Computed values

Crystal & Space group & System & Functional & Result \\
\hline
triclinic yttrium metaborate & P-1 & - & r2SCAN+rVV10 & modulus of rigidity 50 GPa; Young's modulus E 131 GPa \\
B-tantalum pentoxide & - & - & HSE06 & net magnetization 0.00 Bohr magnetons per atom \\
Sc2Fe3Al & P63/mmc & (11-20) surface & r²SCAN & WF 3.80 eV \\
orthorhombic Zr2O3Te & Pcca & - & r2SCAN+rVV10 & B0 74 GPa \\
orthorhombic Mg3Ti2O7 & Cmc2_1 & - & r²SCAN & volume 10.1 Å³/atom \\
orthorhombic Ce7Ni2O16 & Cmmm & - & r2SCAN+U & net magnetization 0.00 Bohr magnetons per atom \\
orthorhombic ScReN3 & Cmcm & - & a learned potential & relative energy of the lowest competing CSP structure (this crystal = 0, both MLIP-relaxed) -8 meV/atom \\
tetragonal LiAlGe2P4 & I-4 & - & r²SCAN & formation energy per atom -0.36 eV atom⁻¹ \\
SrPtHg3Te & Cmcm & (010) surface, slab: large & RPBE & RPBE adsorption energy of O 1.18 eV; E_ads of OOH (RPBE) 3.94 eV; RPBE ΔΔE_ads (O − OOH) -2.76 eV \\
tetragonal TlAg2AlS4 & I-4 & - & r2SCAN+rVV10 & modulus of rigidity 14 GPa; Young's modulus E 40 GPa \\
Al3O4(OH) & Cc & - & HSE06 & calculated energy band gap 7.91 eV \\
tetragonal Tc9Al8Ge10 & I4mm & - & r²SCAN & calculated energy band gap 0.00 eV \\
CsRbSc2O4 & P4mm & (110) surface & r2SCAN+rVV10 & surface energy σ 1.03 J/m^2 \\
orthorhombic copper(I) dicyanamide & Cmcm & - & DD-r2SCANH with spin-orbit coupling & energy by which the lowest direct gap exceeds the band gap with the DD-r2SCANH functional 0.16 eV \\
rhombohedral Ta2ReN & R-3m & - & r²SCAN & B0 311 GPa \\
Ge15Si8 & Pm-3n & - & r2SCAN+rVV10 & modulus of rigidity 46 GPa; Young's modulus E 113 GPa \\